First-principles data

Q: What does RPBE give for hydrogen grain-boundary diffusion along the CSL Σ5 (210)[001] symmetric tilt boundary in face-centred cubic silver (remark: the same calculation in r2SCAN missed its lab check)?
A: The E_seg relative to the most stable bulk Ag site (negative = bound) is -0.16 eV.